DFT results

compound; space group; system; method; remark; low-frequency dielectric constant
Zn4O3S; I-42m, #121; at 4 GPa; GGA-PBEsol; doubtful; 10.3